compound, space group, method, remark, result
LaMn6GeO12, "P-1, No. 2", r²SCAN, the magnetic order is undecided, maximum atomic magnetic moment μ_max 3.85 Bohr magnetons; magnetization 0.06 T; ferromagnetic stabilization energy relative to the lowest competing magnetic order -4 meV per magnetic atom
YMnSi, "P4/nmm, No. 129", r²SCAN, -, maximum atomic magnetic moment μ_max 3.59 Bohr magnetons; magnetization 0.00 T; magnitude of the spin polarisation of the Fermi-level density of states 0.0 %; ferromagnetic stabilization energy relative to the lowest competing magnetic order -164 meV per magnetic atom
Co2F5, Immm, r2SCAN+U, -, maximum atomic magnetic moment μ_max 3.10 Bohr magnetons; magnetization 0.00 T; ferromagnetic stabilization energy relative to the lowest competing magnetic order -93 meV per magnetic atom
Sr2FeRuO6, "R-3, No. 148", r2SCAN+U, -, maximum atomic magnetic moment μ_max 3.93 Bohr magnetons; magnetization 0.00 T; ferromagnetic stabilization energy relative to the lowest competing magnetic order -68 meV per magnetic atom
KTcF6, R-3, r2SCAN+rVV10, the magnetic order is undecided, maximum atomic magnetic moment μ_max 1.08 Bohr magnetons; magnetization 0.21 T; ferromagnetic stabilization energy relative to the lowest competing magnetic order 0.0 meV per magnetic atom
Cs2NiO3, Cmcm, r2SCAN+U, -, maximum atomic magnetic moment μ_max 1.86 Bohr magnetons; magnetization 0.00 T; ferromagnetic stabilization energy relative to the lowest competing magnetic order -246.4 meV per magnetic atom
Mn4FeCo3, "P4/nmm, No. 129", r²SCAN, -, maximum atomic magnetic moment μ_max 3.42 Bohr magnetons; magnetization 0.00 T; magnitude of the spin polarisation of the Fermi-level density of states 0.0 %; ferromagnetic stabilization energy relative to the lowest competing magnetic order -124 meV per magnetic atom
Cu2MnP2O7, "C2/c, No. 15", r2SCAN+U, -, maximum atomic magnetic moment μ_max 4.29 Bohr magnetons; magnetization 0.00 T; ferromagnetic stabilization energy relative to the lowest competing magnetic order -1 meV per magnetic atom
Cu2Mg4TiO8, "I4/mmm, No. 139", r2SCAN+rVV10, the magnetic order is undecided, maximum atomic magnetic moment μ_max 0.28 Bohr magnetons; magnetization 0.00 T; magnitude of the spin polarisation of the Fermi-level density of states 0.0 %; ferromagnetic stabilization energy relative to the lowest competing magnetic order -3 meV per magnetic atom
K6TiTe4, "P4_2/nmc, No. 137", r²SCAN, the magnetic order is undecided, maximum atomic magnetic moment μ_max 1.65 Bohr magnetons; magnetization 0.05 T; ferromagnetic stabilization energy relative to the lowest competing magnetic order 0.0 meV per magnetic atom
KCuCrF6, P-1, r²SCAN, -, maximum atomic magnetic moment μ_max 2.36 Bohr magnetons; magnetization 0.18 T; ferromagnetic stabilization energy relative to the lowest competing magnetic order 4 meV per magnetic atom
GdMgAu2, P4/mmm, PBE, -, maximum atomic magnetic moment μ_max 6.98 Bohr magnetons; magnetization 0.97 T; magnitude of the spin polarisation of the Fermi-level density of states 9 %; ferromagnetic stabilization energy relative to the lowest competing magnetic order 0.3 meV per magnetic atom
FeInO3, "R3m, No. 160", r²SCAN, -, maximum atomic magnetic moment μ_max 3.68 Bohr magnetons; magnetization 0.00 T; ferromagnetic stabilization energy relative to the lowest competing magnetic order -283 meV per magnetic atom
CoMnSe2, Cm, r2SCAN+rVV10, -, maximum atomic magnetic moment μ_max 4.15 Bohr magnetons; magnetization 0.00 T; ferromagnetic stabilization energy relative to the lowest competing magnetic order -139 meV per magnetic atom
CrPdPt, P4mm, PBE, -, maximum atomic magnetic moment μ_max 2.63 Bohr magnetons; magnetization 0.00 T; magnitude of the spin polarisation of the Fermi-level density of states 0.0 %; ferromagnetic stabilization energy relative to the lowest competing magnetic order -378 meV per magnetic atom
Pu2MgRu, P4/mmm, PBE, -, maximum atomic magnetic moment μ_max 5.43 Bohr magnetons; magnetization 0.57 T; magnitude of the spin polarisation of the Fermi-level density of states 45 %; ferromagnetic stabilization energy relative to the lowest competing magnetic order -5 meV per magnetic atom
GdWO3N, Cc, r2SCAN+rVV10, -, maximum atomic magnetic moment μ_max 6.89 Bohr magnetons; magnetization 0.00 T; ferromagnetic stabilization energy relative to the lowest competing magnetic order -1 meV per magnetic atom
Cs2Co2O5, "C2, No. 5", r2SCAN+U, -, maximum atomic magnetic moment μ_max 2.79 Bohr magnetons; magnetization 0.00 T; ferromagnetic stabilization energy relative to the lowest competing magnetic order -436 meV per magnetic atom
NpPd3Be2, P6/mmm, PBE, -, maximum atomic magnetic moment μ_max 3.85 Bohr magnetons; magnetization 0.55 T; magnitude of the spin polarisation of the Fermi-level density of states 65 %; ferromagnetic stabilization energy relative to the lowest competing magnetic order 2 meV per magnetic atom
GdRu6P4, "P-6m2, No. 187", r²SCAN, -, maximum atomic magnetic moment μ_max 7.01 Bohr magnetons; magnetization 0.00 T; magnitude of the spin polarisation of the Fermi-level density of states 0.0 %; ferromagnetic stabilization energy relative to the lowest competing magnetic order -2 meV per magnetic atom
CePtSb, P63mc, r²SCAN, -, maximum atomic magnetic moment μ_max 1.01 Bohr magnetons; magnetization 0.16 T; magnitude of the spin polarisation of the Fermi-level density of states 52 %; ferromagnetic stabilization energy relative to the lowest competing magnetic order 2 meV per magnetic atom
Na4CuMn5O10, "C2/m, No. 12", r²SCAN, -, maximum atomic magnetic moment μ_max 3.23 Bohr magnetons; ferromagnetic stabilization energy relative to the lowest competing magnetic order -71.4 meV per magnetic atom
CsPdCl3, Pm-3m, r2SCAN+rVV10, -, maximum atomic magnetic moment μ_max 0.74 Bohr magnetons; magnetization 0.00 T
Ra4Cu3TeO12, "C2/m, No. 12", r²SCAN, -, maximum atomic magnetic moment μ_max 0.93 Bohr magnetons; magnetization 0.00 T; ferromagnetic stabilization energy relative to the lowest competing magnetic order -3 meV per magnetic atom
ThFe3Ni2, "P6/mmm, No. 191", r²SCAN, -, maximum atomic magnetic moment μ_max 2.73 Bohr magnetons; magnetization 1.06 T; magnitude of the spin polarisation of the Fermi-level density of states 66 %; ferromagnetic stabilization energy relative to the lowest competing magnetic order 8 meV per magnetic atom
Mn4O3, "I222, No. 23", r²SCAN, -, maximum atomic magnetic moment μ_max 3.68 Bohr magnetons; magnetization 0.00 T; ferromagnetic stabilization energy relative to the lowest competing magnetic order -368.3 meV per magnetic atom
PbCuF4, "P4/mbm, No. 127", r2SCAN+rVV10, -, maximum atomic magnetic moment μ_max 0.75 Bohr magnetons; magnetization 0.00 T; ferromagnetic stabilization energy relative to the lowest competing magnetic order -1 meV per magnetic atom
BaCr3O6, C2/m, PBE+U, the magnetic order is undecided, maximum atomic magnetic moment μ_max 2.31 Bohr magnetons; magnetization 0.66 T; magnitude of the spin polarisation of the Fermi-level density of states 100 %; ferromagnetic stabilization energy relative to the lowest competing magnetic order 1 meV per magnetic atom
K2GeV3O10, "Pna2_1, No. 33", r2SCAN+U, the magnetic order is undecided, maximum atomic magnetic moment μ_max 0.78 Bohr magnetons; magnetization 0.00 T; ferromagnetic stabilization energy relative to the lowest competing magnetic order -1 meV per magnetic atom
YMn2As2, "I4/mmm, No. 139", r²SCAN, -, maximum atomic magnetic moment μ_max 3.69 Bohr magnetons; magnetization 0.00 T; magnitude of the spin polarisation of the Fermi-level density of states 0.0 %; ferromagnetic stabilization energy relative to the lowest competing magnetic order -137 meV per magnetic atom
CeThAsP, "I4_1md, No. 109", r²SCAN, the magnetic order is undecided, maximum atomic magnetic moment μ_max 0.95 Bohr magnetons; magnetization 0.06 T; magnitude of the spin polarisation of the Fermi-level density of states 11 %; ferromagnetic stabilization energy relative to the lowest competing magnetic order -1 meV per magnetic atom
MnCr2O8, P-3, r2SCAN+U+rVV10, the magnetic order is undecided, maximum atomic magnetic moment μ_max 2.52 Bohr magnetons; magnetization 0.25 T; ferromagnetic stabilization energy relative to the lowest competing magnetic order 0.0 meV per magnetic atom